Calculated properties

* Re4Al11 (space group P-1), neutral carbon interstitial (C_i), 30-atom host supercell, Re-rich regime: TM (remark: doubtful: it includes the strain energy of another functional's geometry) E_form 1.3 eV
* Ba2AuIn4Ge3 (space group P-4m2), neutral barium-site vacancy (VBa), pure-element reservoirs, 30-atom supercell: DFT-PBEsol (remark: doubtful: it relaxed to a cell whose proportions differ from the given one's by over 8%) E_form 2.9 eV
* PbBiVO5 (space group P-1), neutral bismuth-on-vanadium antisite (Bi_V), pure-element reservoirs, 32-atom supercell: DFT-PBEsol (remark: doubtful: this method may have relaxed the cell to another structure than the given one) E_form 7.3 eV
* SnGe2SiO8 (space group Cmmm), neutral tin-on-germanium antisite (SnGe), pure-element reservoirs, 24-atom supercell: BLYP+D3 (remark: doubtful: it includes the strain energy of another functional's geometry) E_form 1.2 eV